With r²SCAN with a full core hole, we obtain for an O atom (neighbours Ga at 1.83 Å (which has 4 O), Zn at 1.98 Å (4 O), In at 2.25 Å (5 O)) in amorphous indium gallium zinc oxide with an atomic ratio of In:Ga:Zn = 2:1:2 (defect-free, quenched sample 7, 1 eV broadening, energy scale calibrated to ZnO's measured peak) (remark: not checked against measurements; a learned potential made the glass) an O K-edge absorption cross section at the 1st of 3 peaks of 0.91 Mb, an O K-edge XAS intensity at the top of peak 2 of 3 (as a cross section) of 1.02 Mb and an O K-edge XANES peak cross-section (peak 3 of 3) of 0.46 Mb.
With harmonic transition-state theory on rev-vdW-DF2, we obtain for the reaction Hf(MeCp)2* → Hf(MeCp)* + (MeCp)* on Hf/N-terminated HfN(100) (remark: this method missed its lab check on barriers; only an estimate, as no saddle converged) a log10 k$_{fwd}$ (s⁻¹) at 200 °C of 5.9, a log10 k$_{fwd}$ (s⁻¹) at 300 °C of 7.2, a log10 k$_{fwd}$ (s⁻¹) at 400 °C of 8.1 and a log10 of the reverse rate coefficient in s⁻¹ per surface site at 300 °C, for unit coverages of the reacting species of 7.8.
Calculations on In2O3 (Ia-3) with Br on 2.08% of the O sites (9.5×10²⁰ cm⁻³) (periodic array of neutral dopants, at the undoped r2SCAN lattice, no spin-orbit coupling) with DFT-r2SCAN (remark: not checked against measurements) yield an electron Fermi energy referenced to the conduction band edge of 1.200 eV.
With RPBE on r²SCAN+rVV10 geometries, we obtain for an orthorhombic (Pca2_1) Hf$_{0.5}$Zr$_{0.5}$O$_2$(001) ferroelectric capacitor with W(110) electrodes at zero bias (8 cation planes thick, ordered alloy, bcc W strained to fit the film, abrupt single-domain model, polarization counted from cubic fluorite, with Mo in place of all the outermost cations and 1 O added for each outermost cation at its top interface) (remark: not checked against measurements; sensitive to spin) a ferroelectric modulation of the two-interface mean electron barrier (P↑ minus P↓) of -0.22 eV.